Calculated properties

Formula	Space group	Case	Functional	Remark	Result
BiSnF₅	P2₁/c, No. 14	-	r2SCAN+rVV10	-	ΔHf -2.56 eV/atom
ordered Sc₀.₂₅Al₀.₇₅N	Pm3̄m, No. 221	-	HSE06	-	theoretical Eg^dir 3.41 eV
Cs₂As₃	Fmmm, No. 69	-	AFQMC on cohesion (with the RPA's size correction)	-	AFQMC cohesive energy 2.60 eV/atom; correlation fraction of the cohesive energy (E_coh^corr/E_coh) 64 %
HfAl₃Si	Pbcm, No. 57	-	r2SCAN	-	crystal density 5.66 g/cm^3; ΔE vs. competing phases 49 meV atom⁻¹; atomisation energy per atom 4.66 eV/atom; DOS at the Fermi level 0.25 per eV per atom
MgCoC	P4/nmm, No. 129	-	PBEsol	-	mean atomic volume 12.1 Å3/atom
MnPdGe2	Cmc21	-	r2SCAN	-	ΔHf -0.25 eV/atom
NbVO5	Pc	-	DD-r2SCANH with spin-orbit coupling	-	theoretical E_gap 2.84 eV
LiAlSi₂	Imm2, No. 44	-	r2SCAN	-	mean atomic volume 18.1 Å3/atom
Zn3Sb2P4	P-1	-	r2SCAN+rVV10	-	crystal density 4.54 g/cm^3; ΔE vs. competing phases 64 meV atom⁻¹; atomisation energy per atom 2.92 eV/atom
WMoO₅	P2₁, No. 4	-	r2SCAN+rVV10	-	maximum local moment m_max 0.23 Bohr magnetons; magnetization 0.00 T; Fermi-level spin polarization magnitude 0.00 %
Mg₂NiP₂	C2/m, No. 12	-	r2SCAN+rVV10	-	crystal density 3.42 g/cm^3; ΔE vs. competing phases 67 meV atom⁻¹; atomisation energy per atom 3.78 eV/atom; DOS at the Fermi level 0.22 per eV per atom
ZrTi₂Nb₂N₅	P6̄m2, No. 187	-	r2SCAN	-	crystal density 7.00 g/cm^3; ΔE vs. competing phases 37 meV atom⁻¹; atomisation energy per atom 6.85 eV/atom; DOS at the Fermi level 0.36 per eV per atom
GdY3COCl4	P3m1	-	r2SCAN	-	rigidity modulus 16 GPa; Young's modulus 39 GPa
Ti₃Os₂O₁₀	P4₂/mnm, No. 136	-	r2SCAN+U	-	maximum local moment m_max 0.75 Bohr magnetons; magnetization 0.00 T; lowest energy among non-FM spin configurations, referenced to FM -137.9 meV per magnetic atom
Hf₂GeO₅	P2₁/c, No. 14	ISPIN = 1	r2SCAN+rVV10	-	crystal density 8.53 g/cm^3; atomisation energy per atom 7.15 eV/atom
Mn(BF₄)₂	Pnma, No. 62	-	a test of r2SCAN+U's magnetic order (no splitting calculated)	-	average altermagnetic splitting ⟨ΔE⟩ from HSE06 0.000 eV
AlV₂O₄	I4₁/amd, No. 141	-	r2SCAN+U	-	maximum local moment m_max 1.82 Bohr magnetons; lowest energy among non-FM spin configurations, referenced to FM -194 meV per magnetic atom
TaCo₃CuAs₄	Pm, No. 6	-	r2SCAN+rVV10	the magnetic order is undecided	maximum local moment m_max 0.44 Bohr magnetons; magnetization 0.06 T; Fermi-level spin polarization magnitude 20 %; lowest energy among non-FM spin configurations, referenced to FM 0.0 meV per magnetic atom
Fe₈Rh₃Pd	P4/mmm, No. 123	-	r2SCAN	the magnetic order is undecided	total magnetic moment per atom 2.29 Bohr magnetons per atom
ZnCo₄Fe₆GeO₁₆	Cm, No. 8	-	r2SCAN	the magnetic order is undecided	total magnetic moment per atom 1.07 Bohr magnetons per atom
Y₂Fe₃Ru	R3̄m, No. 166	-	PBEsol	-	crystal density 7.84 g/cm^3; ΔE vs. competing phases 19 meV atom⁻¹; DOS at the Fermi level 0.76 per eV per atom
NiFe₂Se₃	R3̄c, No. 167	-	PBEsol+DMFT at 600 K with a fixed double counting	-	share of the density of states projected onto magnetic ions at the poorer gap edge in dynamical mean-field theory (0 if there is no gap or a wide band sets it) 0.00 %
Zn₃NiS₅	Pmn2₁, No. 31	-	r2SCAN+rVV10	the magnetic order is undecided	total magnetic moment per atom 0.00 Bohr magnetons per atom
RbNaCoMnSe3	C2	-	r2SCAN	-	maximum local moment m_max 4.08 Bohr magnetons; magnetization 0.00 T; lowest energy among non-FM spin configurations, referenced to FM -188 meV per magnetic atom